Q: What does HISS give for interstitial H near the interface of amorphous HfO2 on amorphous InGa3Zn2O8 (3.4 Å into the amorphous HfO2 from interface 2, bonded to 1 O at charge +1, bonded to 2 Hf at charge -1) (remark: one site in one model; one charge is only metastable; the same calculation in HSE06 missed its lab check)?
A: The transition level above valence band of amorphous InGa3Zn2O8 (+1/0) is 5.93 eV and the transition level above valence band of amorphous InGa3Zn2O8 (+1/-1) is 4.25 eV.